compound	space group	case	experiment	theory	remark	result
lithium nitride	#221	+3% [001] uniaxial strain, lateral dimensions fixed	unstrained Li3N (P6/mmm): band gap = 2.2 eV (300 K)	MS-PBEl	-	calculated band gap 0.94 eV
TiNiCuAl	#216	-0.5% biaxial strain parallel to (001)	-	r2SCAN+rVV10	-	volume 12.7 Å³/atom
Y2InS	R-3m	-	-	SOGGA	-	density of states within about 0.2 eV of the Fermi level 0.473 states/eV per atom
Al5P2SbAs2	C2	-	-	PET-MAD-S 1.6 (machine-learned potential)	-	bulk modulus 67 GPa
TiZr<sub>2</sub>Zn<sub>3</sub>	#123	-	-	HISS	-	volume 17.3 Å³/atom
Rb<sub>2</sub>K<sub>3</sub>AgO<sub>2</sub>Te	#25	-	-	r2SCAN meta-GGA	-	longest distance from K to its first shell of neighbours 2.776 Å
Ti<sub>2</sub>LiAl<sub>3</sub>	#65	-	-	PET-OMat-S (machine-learned potential)	-	volume 16.0 Å³/atom
KFeO<sub>3</sub>	#146	-	-	HSE06 hybrid DFT	-	lowest optical phonon at the zone centre (negative if imaginary) 143.3 cm⁻¹
BaCuZn<sub>2</sub>Ga	#44	same cell size and shape as BaAgZn<sub>2</sub>Ga	-	HSE06 hybrid DFT	-	calculated band gap 0.00 eV
Ti3Cr2	R-3m	-	-	LAK	-	density of states within about 0.2 eV of the Fermi level 0.667 states/eV per atom
InAl<sub>4</sub>Sb<sub>5</sub>	#82	-	-	r2SCAN meta-GGA	without LO-TO splitting	highest zone-center phonon frequency 310 cm-1
Co7Au	Fm-3m	-	-	EAM (force field)	-	longitudinal speed of sound in a polycrystal 4.801 km/s; transverse speed of sound in a polycrystal 2.255 km/s; elastic Debye temperature 330.7 K
Cd<sub>3</sub>Mg<sub>2</sub>SeTe<sub>4</sub>	#160	-	-	DFT (PBEsol)	-	volume 32.6 Å³/atom
fcc palladium	-	-0.8% uniaxial deformation along [111]	-	HSE06 hybrid DFT	-	density of states within about 0.2 eV of the Fermi level 1.488 states/eV per atom; mean Fermi velocity 3.775 10⁵ m/s; energy relative to the unstrained cell 0.371 meV/atom; uniaxial stress, positive in tension -1.087 GPa
LaPbSbO<sub>6</sub>	#149	-	-	DD-r2SCANH	-	calculated smallest direct gap 4.793 eV
BaCuAlSi<sub>2</sub>	#119	-	-	DFT (PBEsol)	without LO-TO splitting	highest zone-center phonon frequency 358 cm-1
ScZrMn4	F-43m	-	-	PBEsol+DMFT	-	largest lasting moment of a d shell in the paramagnet 0.756 μB; largest instantaneous moment of a d shell 2.180 μB; mass enhancement of the quasiparticles 1.804
W<sub>3</sub>RhAl<sub>4</sub>	#65	-	-	HSE06 hybrid DFT	doubtful: it includes the strain energy of another functional's geometry	formation energy -0.19 eV/atom
HfAlC<sub>2</sub>	#123	-	-	r2SCAN meta-GGA	-	density of states within about 0.2 eV of the Fermi level 0.585 states/eV per atom; mean Fermi velocity 4.541 10⁵ m/s; Drude plasma energy (mean over directions) 5.623 eV; Drude plasma energy (in the basal plane) 4.991 eV; Drude plasma energy (along c) 6.711 eV; resistivity times mean free path, ρλ (mean over directions) 7.949 10⁻¹⁶ Ω m²
Zn<sub>3</sub>Al	#187	-	-	r2SCAN meta-GGA	-	density 6.196 g/cm³; mean distance to the nearest neighbour 2.716 Å; lattice constant a 2.716 Å; lattice constant c 9.361 Å; mean distance from the Zn site to its 12 nearest neighbours 2.756 Å
Tl6WO12	R-3	-	-	r2SCAN meta-GGA	doubtful	mean electronic relative permittivity 6.994; long-wavelength refractive index (mean over directions) 2.644
KTaN<sub>2</sub>	#122	-	-	r2SCAN meta-GGA	-	density 5.590 g/cm³; mean distance to the nearest neighbour 2.175 Å; lattice constant a 5.841 Å; lattice constant c 8.640 Å; mean distance from the K site to its 4 nearest neighbours 2.890 Å
Nb<sub>2</sub>Mo<sub>3</sub>N<sub>5</sub>	#187	-	-	DFT (PBEsol)	-	density of states within about 0.2 eV of the Fermi level 0.388 states/eV per atom; shear modulus (Hill average) 200.6 GPa; Young's modulus (Hill average) 507.7 GPa; elastic constant C11 633.4 GPa; elastic constant C12 185.9 GPa; elastic constant C13 214.6 GPa
FeRhF<sub>6</sub>	#148	-	-	PET-OMat-S (machine-learned potential)	-	volume 13.0 Å³/atom